Calculated properties

| crystal | symmetry | system | method | result |
|---|---|---|---|---|
| TaW3Se8 | P-6m2, #187 | substitutional Sb impurity at the W site (site 2 of 2), site fraction 1/9 | rev-vdW-DF2 | N(E) within ~0.4 eV of EF 0.313 states/eV per atom |
| VPt2S4Te2 | P-1, #2 | - | r²SCAN+D3(BJ) | N(E) within ~0.4 eV of EF 0.349 states/eV per atom; spin polarisation near the Fermi level 49.38 %; largest atomic spin magnetic moment 1.612 μ_B |
| GeSi12C3 | Cm | - | PBEsol | N(E) within ~0.4 eV of EF 0.151 states/eV per atom |
| Ca2Pt7CuP3 | I-4m2, #119 | - | PBEsol | N(E) within ~0.4 eV of EF 0.440 states/eV per atom |